{"compound": "Ti₅Ga₆", "space_group": "Cmmm", "method": "mBEEF", "remark": "doubtful: it includes the strain energy of another functional's geometry", "formation energy per atom [eV per atom]": -0.49}
{"compound": "V₂Co₄PtGeSi₄", "space_group": "I4mm", "method": "GGA-PBEsol", "formation energy per atom [eV per atom]": -0.49}
{"compound": "Mo₂VTe₆", "space_group": "C2/m", "method": "r²SCAN+rVV10", "formation energy per atom [eV per atom]": -0.30}
{"compound": "FeAg3", "space_group": "Pm-3m", "method": "GGA-PBEsol", "remark": "not the ground state", "formation energy per atom [eV per atom]": 0.39}
{"compound": "AlV₃C₂N₂", "space_group": "P6̄m2", "method": "GGA-PBEsol", "remark": "doubtful", "formation energy per atom [eV per atom]": -0.56}
{"compound": "SrNiYTaO6", "space_group": "F-43m", "method": "HSE", "formation energy per atom [eV per atom]": -2.79}
{"compound": "Nb8Ru3Zn", "space_group": "P4/mmm", "method": "GGA-PBEsol", "formation energy per atom [eV per atom]": -0.10}
{"compound": "ordered Mg₀.₈Zn₀.₂Te", "space_group": "R3̄m", "method": "r²SCAN", "formation energy per atom [eV per atom]": -0.81}